- AgInS$_{2}$ (silver indium sulfide) (space group Pna2$_{1}$, orthorhombic), (010) surface plane, 4.1 Å thick film: DFT (r2SCAN) surface energy per unit area 0.39 J/m²
- Si$_{7}$Sb (space group Amm2, orthorhombic), middle impurity pair: DFT (r2SCAN) minimum Sb–Sb separation 3.902 Å
- Al$_{2}$CO (aluminum monoxycarbide) (space group P$\bar{6}$m2, hexagonal), (11$\bar{2}$0) surface plane, 5.1 Å thick film: DFT (LDA) surface energy per unit area 1.54 J/m²
- Pb$_{5}$S$_{4}$Se (space group C2/m, monoclinic), (100) surface plane, 12.3 Å thick film: DFT-PBE calculated E$_{g}$ 1.00 eV
- InAlAsSb (space group R3m, rhombohedral), (11$\bar{2}$0) surface plane, 8.6 Å thick film: DFT-PBE (remark: doubtful: it includes the strain energy of another functional's geometry) surface energy per unit area 0.33 J/m²
- Cu (copper), (111) surface plane, 16.8 Å thick film: DFT (LDA) (remark: doubtful: it includes the strain energy of another functional's geometry) surface energy per unit area 1.74 J/m² [measured: Cu (Fm-3m): mean surface energy 1.72 J/m² (polycrystal)]
- Ga$_{2}$AlP$_{3}$ (space group P3m1, trigonal): WC calculated direct band gap 2.028 eV
- Pd$_{3}$PtAl$_{3}$Ge (space group R3, rhombohedral): DFT-PBE (remark: doubtful: it includes the strain energy of another functional's geometry) heat of formation -0.79 eV/atom